Calculated properties

## FE HfO2(001) (Pca2_1) between Co-terminated CoSi2(001) plates with no voltage across them, 8 cation planes thick, fluorite-type CoSi2 strained to fit the film, abrupt single-domain model, polarization counted from cubic fluorite, polarized from bottom to top, with one O moved from the film's outermost layer into the electrode at the bottom interface, one per 52 Å², neutral cell
PBEsol with a finer k-mesh on r2SCAN+rVV10 geometries results
remark: the same calculation in r2SCAN+rVV10 missed its lab check; the electrode is strained by up to 5.6%
energy to move that O into the electrode: 2.69 eV